Computed values

hybrid DFT (HSE06) gives vacant O site near the junction of HfO$_2$ with the (001) surface of Ge (4.6 Å into the amorphous HfO2 from interface 1, the upper (001) face of Ge against HfO2, at a site bonded to 3 Hf) (remark: one site in one model; shallow levels aren't counted; includes a wider rearrangement of the stack; a lower structure may be missing) a q for all E$_F$ within the Ge band gap of 2 e.

hybrid DFT (HSE06) predicts that P_Ge + H near the GeO$_2$/Ge(001) interface (3.6 Å into the Ge from interface 1) (remark: one site in one model; shallow levels aren't counted) has a q for all E$_F$ within the Ge band gap of 0.00 e.

HISS predicts that an O vacancy near the interface of SiO2 on Ge(001) (0.4 Å into the Ge from interface 2, at a site bonded to 2 Ge) (remark: one site in one model; shallow levels aren't counted) has a q for all E$_F$ within the Ge band gap of 0.00 e.